DFT results

We ran r²SCAN on La3Al2 (P4/mbm) and found that its DOS within ~0.4 eV of EF is 1.123 states/eV per atom.
We ran PBEsol+DMFT on NiAl6 (P-1) and found that its maximum PM-phase persistent d-shell moment is 0.029 μ_B, its maximum instantaneous local moment of a d shell is 0.936 μ_B and its quasiparticle mass enhancement 1/Z is 1.032.